Computed values

Within LDA, C1 Ge7 (space group No. 215) is found to have a DOS within ~0.4 eV of EF of 0.114 states/eV per atom. Ge(Al) in Al1 Hf3 N2 (space group No. 194) (1 in 8) was studied in rMS-RPBEl, where its DOS within ~0.4 eV of EF equals 0.310 states/eV per atom. A neutral Al-on-Si antisite in LaAl2Si2 (space group P-3m1) (45-atom cell) was studied in r2SCAN, where its DOS within ~0.4 eV of EF equals 0.318 states/eV per atom. Within rMS-RPBEl, Br6 Fr2 V1 (space group No. 225) (remark: doubtful: the run may have ended in a false, metastable or unconverged electronic or spin state) is found to have a DOS within ~0.4 eV of EF of 0.464 states/eV per atom and a spin polarization near EF of 98.95 %. Within r2SCAN, Sr3CaPd4Cu2Ge6 (space group Cm) is found to have a DOS within ~0.4 eV of EF of 0.494 states/eV per atom and a mixing energy relative to Ca2Pd2CuGe3 and Sr2Pd2CuGe3 in the Amm2 structure of 1.085 meV atom⁻¹. Within r2SCAN, Ge(Si) in Ba1 Rh4 Si4 (space group No. 87) (1 in 12) is found to have a DOS within ~0.4 eV of EF of 0.327 states/eV per atom. Within r2SCAN, In substituting for Zr in ZrTe (space group P-6m2) (1 in 18) is found to have a DOS within ~0.4 eV of EF of 0.314 states/eV per atom. Within LDA, In4N2PAs (space group P1) is found to have a DOS within ~0.4 eV of EF of 0.142 states/eV per atom.